crystal & system & method & remark & defect-induced initial-state W 4f core-level shift for one atom 2.0 Å from the defect center [eV] & defect-induced initial-state W 4f core-level shift for one atom 2.1 Å from the defect center [eV] & defect-induced initial-state Hf 4f core-level shift for one atom 2.1 Å from the defect center [eV] & defect-induced initial-state W 4f core-level shift for one atom 2.2 Å from the defect center [eV] & defect-induced initial-state O 1s core-level shift for one atom 2.5 Å from the defect center [eV] & defect-induced O 1s XPS binding energy shift in the initial-state approximation, averaged over 2 atoms located 2.7 Å from the center of the defect [eV] \\
\hline
amorphous HfO2 sandwiched between W(110) electrodes with 6.2 additional O atoms/nm² & N on O's site (1.3 Å outside the electrode's outer plane; nearest its centre are N at 0.0 Å, W at 2.0 Å and W at 2.1 Å) in a stack & PBEsol on r2SCAN geometries & atoms' shifts narrowly missed their lab check; one small model of the interface; the stack has a lower, rebuilt form & -0.05 & -0.05 & -0.13 & 0.18 & 0.07 & 0.06 \\